Simulation summary

compound	symmetry	case	method	result
Sc-Pd-Au compound ScPd₂Au	P4/mmm	-	r2SCAN	in-plane ρλ product 40.63 10⁻¹⁶ Ω m²; ρλ along the c-axis 35.44 10⁻¹⁶ Ω m²
calcium nitride CaN₂	I4/mmm	in the SrN₂ lattice	vdW-DF-C09	in-plane ρλ product 15.64 10⁻¹⁶ Ω m²; ρλ along the c-axis 7.352 10⁻¹⁶ Ω m²
magnesium zirconium carbide MgZr₂C	R3m	in the MgTi₂C lattice	r2SCAN	in-plane ρλ product 14.94 10⁻¹⁶ Ω m²; ρλ along the c-axis 17.74 10⁻¹⁶ Ω m²
calcium lutetium aluminum oxide CaLu₂AlO	P4/mmm	-	PBEsol	in-plane ρλ product 17.76 10⁻¹⁶ Ω m²; ρλ along the c-axis 22.59 10⁻¹⁶ Ω m²; Hill-averaged Poisson ratio 0.212; polycrystalline longitudinal elastic wave velocity vl 4.674 km/s; S-wave velocity of the polycrystalline material 2.825 km/s; Debye temperature from elastic constants 345.2 K
lanthanum copper germanide LaCuGe	P6̄m2	-	PBEsol	in-plane ρλ product 23.70 10⁻¹⁶ Ω m²; ρλ along the c-axis 31.18 10⁻¹⁶ Ω m²
Mg-Pd-Ga compound MgPdGa	I4mm	-	r2SCAN	in-plane ρλ product 10.75 10⁻¹⁶ Ω m²; ρλ along the c-axis 15.69 10⁻¹⁶ Ω m²
Sr-Pt-Cu compound SrPt₂Cu₃	P6/mmm	-	PBEsol	in-plane ρλ product 14.91 10⁻¹⁶ Ω m²; ρλ along the c-axis 11.64 10⁻¹⁶ Ω m²; Hill-averaged Poisson ratio 0.315; polycrystalline longitudinal elastic wave velocity vl 4.235 km/s; S-wave velocity of the polycrystalline material 2.200 km/s; Debye temperature from elastic constants 287.6 K
ZnScSe2	R-3m	on the lattice of MgScSe2	r2SCAN	in-plane ρλ product 25.10 10⁻¹⁶ Ω m²; ρλ along the c-axis 18.10 10⁻¹⁶ Ω m²